InGaZnO4 with an amorphous structure, In atom (bonded to 6 O; 3.10 Å from the defect) at interstitial H (charge -1; as H on metal; nearest metals In at 1.9 Å, Zn at 2.1 Å, Ga at 2.1 Å, Zn at 2.3 Å and In at 3.1 Å)
functional: r2SCAN
remark: such values missed their lab check, which had only other elements; a learned potential made the glass; usually not the lowest form at this charge
¹¹⁵In NQCC (C_Q): 153 MHz
electric field gradient asymmetry parameter: 0.37

amorphous oxide with a metal composition of In:Ga:Zn = 1:3:2, In atom (bonded to 5 O; to 6 O without the defect; 2.58 Å from the defect) at an O vacancy holding one H (charge +1; as H on metal; the missing O was bonded to 1 In, 1 Ga and 1 Zn; nearest metals Zn at 1.7 Å, Ga at 2.0 Å, In at 2.6 Å, Ga at 3.1 Å and Ga at 3.2 Å)
functional: r2SCAN
remark: such values missed their lab check, which had only other elements; a learned potential made the glass
¹¹⁵In NQCC (C_Q): -148 MHz
electric field gradient asymmetry parameter: 0.17

amorphous oxide with a metal composition of In:Ga:Zn = 2:1:1, In atom (bonded to 6 O; 2.81 Å from the defect) at interstitial H (charge +1; as a hydroxyl; nearest metals In at 2.5 Å, Ga at 2.7 Å, In at 2.7 Å, In at 2.8 Å and In at 3.1 Å)
functional: r2SCAN
remark: such values missed their lab check, which had only other elements; a learned potential made the glass
¹¹⁵In NQCC (C_Q): -215 MHz
electric field gradient asymmetry parameter: 0.61

amorphous oxide with a metal composition of In:Ga:Zn = 4:1:1, In atom (bonded to 5 O; 3.96 Å from the defect) at interstitial H (charge +1; as a hydroxyl; nearest metals In at 2.7 Å, In at 2.7 Å, In at 2.8 Å, In at 3.0 Å and In at 3.1 Å)
functional: HSE06 on r²SCAN geometries
remark: such values missed their lab check, which had only other elements; a learned potential made the glass; the structure isn't a minimum in HSE06; includes a lasting rearrangement of the glass
¹¹⁵In NQCC (C_Q): 217 MHz

a-In-Zn-O (cation ratio In:Zn = 1:1), In atom (bonded to 5 O; to 6 O without the defect; 2.29 Å from the defect) at an O vacancy holding two H (charge +2; as one H on metal and a hydroxyl; the missing O was bonded to 2 In and 1 Zn; nearest metals Zn at 1.9 Å, In at 2.0 Å, In at 2.3 Å, In at 3.2 Å and In at 3.4 Å)
functional: r2SCAN
remark: such values missed their lab check, which had only other elements; a learned potential made the glass; the sign means little, as η is near 1
¹¹⁵In NQCC (C_Q): -277 MHz
electric field gradient asymmetry parameter: 0.93

a-In-Zn-O (cation ratio In:Zn = 1:3), In atom (bonded to 5 O; 3.37 Å from the defect) at an O vacancy (charge +2; the missing O was bonded to 1 In and 3 Zn; nearest metals Zn at 2.1 Å, In at 2.2 Å, Zn at 2.3 Å, Zn at 2.4 Å and In at 3.4 Å)
functional: r2SCAN
remark: such values missed their lab check, which had only other elements; a learned potential made the glass; includes a lasting rearrangement of the glass
¹¹⁵In NQCC (C_Q): -101 MHz
electric field gradient asymmetry parameter: 0.33

amorphous oxide with a metal composition of In:Ga:Zn = 4:2:3, In atom (bonded to 6 O; 3.03 Å from the defect) at interstitial H (charge +1; as a hydroxyl; nearest metals Zn at 2.3 Å, Zn at 2.4 Å, Zn at 2.4 Å, In at 2.5 Å and Ga at 3.0 Å)
functional: LAK on r²SCAN geometries
remark: such values missed their lab check, which had only other elements; a learned potential made the glass
¹¹⁵In NQCC (C_Q): 79 MHz

amorphous In2O3, In atom (bonded to 6 O; 3.96 Å from the defect) at an O vacancy (charge +2; the missing O was bonded to 4 In; nearest metals In at 2.2 Å, In at 2.5 Å, In at 2.9 Å, In at 3.0 Å and In at 3.6 Å)
functional: HSE06 on r²SCAN geometries
remark: such values missed their lab check, which had only other elements; a learned potential made the glass
¹¹⁵In NQCC (C_Q): -197 MHz